First-principles data

crystalline Si3Ge (P-4m2) with 2.5×10²⁰ cm⁻³ of Al impurities at 2.08% Ge-site occupancy, ordered alloy, periodically repeated neutral dopants, lattice constants fixed at the undoped r2SCAN values, no SOC
functional: LAK on r2SCAN geometries
remark: not checked against measurements
shift on doping of the lowest level into which the valence band edge splits: -0.257 eV
spectral weight of the lowest level into which the valence band edge splits: 7 %
shift on doping of the second-lowest level into which the valence band edge splits: 0.060 eV
spectral weight of the second-lowest level into which the valence band edge splits: 91 %

Sn-doped 3C-SiC (F-43m, 7.6×10²⁰ cm⁻³, 1.56% of C sites substituted), periodic dopants in the neutral charge state, lattice vectors of the r2SCAN-relaxed undoped host, spin-orbit effects omitted
functional: DFT-r2SCAN
remark: not checked against measurements
shift on doping of the lowest level into which the valence band edge splits: -0.135 eV
spectral weight of the lowest level into which the valence band edge splits: 83 %
shift on doping of the second-lowest level into which the valence band edge splits: 1.027 eV
spectral weight of the second-lowest level into which the valence band edge splits: 14 %

4H-SiC (P63mc) doped with 3.8×10²⁰ cm⁻³ B (0.781% of the C sublattice), neutral dopant in a periodic supercell, quasi-cubic site with 4 Si neighbors, undoped r2SCAN lattice parameters, 3m site symmetry, without SOC
functional: DFT-r2SCAN
remark: not checked against measurements; another form is close in energy, and other methods may prefer it; its carriers are neither clearly free nor bound; the valence band edge is ill-defined
shift on doping of the lowest level into which the valence band edge splits (majority spin): -0.090 eV
spectral weight of the lowest level into which the valence band edge splits (majority spin): 44 %
shift on doping of the second-lowest level into which the valence band edge splits (majority spin): 0.160 eV
spectral weight of the second-lowest level into which the valence band edge splits (majority spin): 51 %

InP (space group F-43m) doped with Ge to 1.2×10²¹ cm⁻³ (6.25% substitution of P), ordered neutral dopants, r2SCAN+rVV10 lattice parameters of the pristine host, spin-orbit coupling neglected
functional: HSE06 on r2SCAN geometries
remark: not checked against measurements
shift on doping of the lowest level into which the valence band edge splits: -0.627 eV
spectral weight of the lowest level into which the valence band edge splits: 14 %
shift on doping of the second-lowest level into which the valence band edge splits: 0.293 eV
spectral weight of the second-lowest level into which the valence band edge splits: 84 %

In2O3 (Ia-3) with Hf on 6.25% of the In sites (1.9×10²¹ cm⁻³), periodic array of neutral dopants, site beside 6 O, at the undoped r2SCAN lattice, site symmetry 2, no spin-orbit coupling
functional: HSE06 on r2SCAN geometries
remark: not checked against measurements; another form is close in energy, and other methods may prefer it
shift on doping of the lowest level into which the valence band edge splits: -0.152 eV
spectral weight of the lowest level into which the valence band edge splits: 32 %
shift on doping of the second-lowest level into which the valence band edge splits: -0.064 eV
spectral weight of the second-lowest level into which the valence band edge splits: 57 %

antimony-doped 4H-SiC (P6_3mc) containing 1.0×10²¹ cm⁻³ of substitutional Sb_C (2.08% of that sublattice), ordered neutral h-site dopants, 4 Si neighbors, undoped-host lattice (r2SCAN), site sym. 3m, w/o SOC
functional: DFT-r2SCAN
remark: not checked against measurements; another form is close in energy, and other methods may prefer it
shift on doping of the lowest level into which the valence band edge splits: -0.354 eV
spectral weight of the lowest level into which the valence band edge splits: 32 %
shift on doping of the second-lowest level into which the valence band edge splits: 0.249 eV
spectral weight of the second-lowest level into which the valence band edge splits: 62 %

tin-doped 4H-SiC (P6_3mc) containing 1.0×10²¹ cm⁻³ of substitutional Sn_C (2.08% of that sublattice), ordered neutral h-site dopants, 4 Si neighbors, undoped-host lattice (r2SCAN), site sym. 3m, w/o SOC
functional: DFT-r2SCAN
remark: not checked against measurements; another form is close in energy, and other methods may prefer it; the valence band edge is ill-defined
shift on doping of the lowest level into which the valence band edge splits: -0.230 eV
spectral weight of the lowest level into which the valence band edge splits: 68 %
shift on doping of the second-lowest level into which the valence band edge splits: 0.776 eV
spectral weight of the second-lowest level into which the valence band edge splits: 26 %

In2O3 (Ia-3) with Al on 6.25% of the In sites (1.9×10²¹ cm⁻³), periodic array of neutral dopants, site beside 6 O, at the undoped r2SCAN lattice, site symmetry -3, no spin-orbit coupling
functional: HSE06 on r2SCAN geometries
remark: not checked against measurements; another form is close in energy, and other methods may prefer it
shift on doping of the lowest level into which the valence band edge splits: -0.057 eV
spectral weight of the lowest level into which the valence band edge splits: 9 %
shift on doping of the second-lowest level into which the valence band edge splits: 0.083 eV
spectral weight of the second-lowest level into which the valence band edge splits: 74 %